DFT results

| Compound | Space group | Case | Functional | Bulk modulus B [GPa] |
|---|---|---|---|---|
| HfTaSe4 | P-3m1 | - | r²SCAN+rVV10 | 39 |
| PtSiS | Pca21, no. 29 | - | MACE-MPA-0 (machine-learned potential) | 147 |
| Nb6NiCu | Pm-3, no. 200 | - | PBEsol | 190 |
| Y5NiTe4 | I4/m | on the lattice of Y5NiSe4 | PBEsol | 127 |